First-principles data

Ca2SnF8 in C2/m by HSE => mean bond length between the Ca site and its 8 nearest neighbours 2.413 Å
monoclinic calcium dioxide in No. 15 by r²SCAN => mean bond length between the Ca site and its 8 nearest neighbours 2.396 Å